First-principles data

1. ThCu₂P₂(011̄1) surface in P3̄m1, #164: r2SCAN+rVV10 surface energy 0.91 J/m2
2. LuAuIn(112̄1) surface in P6̄2m, #189: r2SCAN+rVV10 surface energy 1.35 J/m2
3. LaIn₃(100) surface in Pm3̄m, #221: r2SCAN meta-GGA surface energy 0.81 J/m2
4. YAu(130) surface in Cmcm, #63: r2SCAN+rVV10 surface energy 1.45 J/m2
5. YHf₂W₆(0001) surface in P3̄m1, #164, same facet, different termination: DFT (PBE) surface energy 2.18 J/m2
6. MgAuSb(100) surface in P4/nmm, #129: r2SCAN+rVV10 surface energy 0.64 J/m2
7. Cs₂GeI₄(112) surface in I4/mmm, #139: optB86b-vdW surface energy 0.23 J/m2
8. AcAuH₂(100) surface in Fm3̄m, #225: r2SCAN+rVV10 surface energy 0.71 J/m2